## Nb4Ca2SrBaO12 [I4mm, #107]
DFT-PBEsol results
remark: doubtful: the cell and its end members may not have kept one structure
excess enthalpy over a mechanical mixture of P4mm BaCaNb2O6 and P4mm SrCaNb2O6: 0.377 meV per atom